[DFT-LDA] layered Ruddlesden-Popper perovskite Ca5Sn4O13, Cmc2_1 (No. 36), relaxed to zero stress, a ≤ b along the ideal RP parent axes (remark: the same calculation in r2SCAN+rVV10 missed its lab check): a-axis soft-mode frequency = 189 cm⁻¹, frequency of the soft mode polarized along b = 189 cm⁻¹, soft-mode frequency along the c axis = 106 cm⁻¹, soft-mode fraction of the ionic dielectric tensor component ε_ion,aa = 0.14, soft-mode fraction of the ionic dielectric tensor component ε_ion,bb = 0.14, soft-mode fraction of the ionic dielectric constant along c = 0.20
[DFT (PBEsol)] SrTiO3-based perovskite alloy with 2 Na on the Sr sublattice and 2 Nb on the Ti sublattice per 8 formula units, SG P1, 1 SQS cell, unstressed, pc axes a ≤ b ≤ c (remark: the same calculation in r2SCAN+rVV10 missed its lab check; functionals give different space groups; the cell is polar, so this may be a frozen ferroelectric's response; omits the quantum motion that keeps real SrTiO3 non-polar): a-axis soft-mode frequency = 32 cm⁻¹, frequency of the soft mode polarized along b = 88 cm⁻¹, soft-mode frequency along the c axis = 32 cm⁻¹, soft-mode fraction of the ionic dielectric tensor component ε_ion,aa = 0.29, soft-mode fraction of the ionic dielectric tensor component ε_ion,bb = 0.12, soft-mode fraction of the ionic dielectric constant along c = 0.27
[DFT-LDA] rutile (TiO2)_16 cell with B occupying 3 of the Ti sites and 1 of the interstitial sites, lowest in energy of the arrangements tried, relaxed to σij = 0, P1 space group, indexed on the ideal rutile cell with a ≤ b (remark: the same calculation in r2SCAN+rVV10 missed its lab check; the rutile cell can't hold a distortion that may lower it; the cell is polar, so this may be a frozen ferroelectric's response; undoped rutile TiO2 comes out much too soft): a-axis soft-mode frequency = 79 cm⁻¹, frequency of the soft mode polarized along b = 79 cm⁻¹, soft-mode frequency along the c axis = 148 cm⁻¹, soft-mode fraction of the ionic dielectric tensor component ε_ion,aa = 0.23, soft-mode fraction of the ionic dielectric tensor component ε_ion,bb = 0.27, soft-mode fraction of the ionic dielectric constant along c = 0.11
[DFT-LDA] perovskite SrHfO3 with 2 Na substituting for Sr and 1 O vacancy per 8 formula units, lowest in energy of the configurations tested, no applied stress, space group Pm, referred to pseudocubic axes a ≤ b ≤ c (remark: the same calculation in r2SCAN+rVV10 missed its lab check): a-axis soft-mode frequency = 78 cm⁻¹, frequency of the soft mode polarized along b = 208 cm⁻¹, soft-mode frequency along the c axis = 94 cm⁻¹, soft-mode fraction of the ionic dielectric tensor component ε_ion,aa = 0.19, soft-mode fraction of the ionic dielectric tensor component ε_ion,bb = 0.16, soft-mode fraction of the ionic dielectric constant along c = 0.11